DD-PBE0+SOC predicts that C$_4$H$_6$I$_2$N$_2$Zn [Cmcm] (pressure: 4 GPa) has a theoretical bandgap energy of 5.57 eV.